clean Si(001)-(2×1) with a top layer of As, neutral In atom on Si's site, surface supercell of 2.36 nm² by rev-vdW-DF2//r²SCAN+rVV10 (remark: r2SCAN+rVV10 missed its lab check) -> ΔE(9→2), negative when favorable -0.79 eV, E_seg(9→3), inter-row site, negative = favourable -0.54 eV, segregation energy from the ninth to the fourth atomic layer (between the dimer rows), negative if favourable -0.31 eV, segregation energy to the 4th atomic layer from the 9th, under a dimer row (negative = energetically favored) 0.27 eV, sixth-layer segregation energy, referenced to the ninth layer, negative if favourable -0.03 eV